{"compound": "(110) chalcopyrite CuAlTe2 surface", "method": "r2SCAN+rVV10", "E_vac − E_VBM (semilocal DFT) [eV]": 4.99, "electron affinity (semilocal DFT) [eV]": 3.29}